KBS2O8 (P4/ncc) by DFT (r2SCAN) → elastic constant (C11) 45.1 GPa, elastic constant (C12) 12.1 GPa, elastic constant (C13) 10.8 GPa, elastic constant (C33) 96.8 GPa, elastic constant (C44) 16.8 GPa, elastic constant (C66) 18.5 GPa
YSc$_{3}$Zn$_{8}$ (P3m1) by DFT (r2SCAN) → elastic constant (C11) 159 GPa, elastic constant (C12) 54.8 GPa, elastic constant (C13) 50.5 GPa, elastic constant (C33) 153 GPa, elastic constant (C44) 52.2 GPa, elastic constant (C14) -1.6 GPa
Zn(HSO$_{4}$)$_{2}$ (P2$_{1}$/c) by DFT (r2SCAN) → elastic constant (C46) -0.4 GPa
Mg$_{2}$Co$_{3}$Si (P6$_{3}$/mmc) by DFT (r2SCAN) → elastic constant (C11) 259 GPa, elastic constant (C12) 83.5 GPa, elastic constant (C13) 60.3 GPa, elastic constant (C33) 229 GPa, elastic constant (C44) 69.6 GPa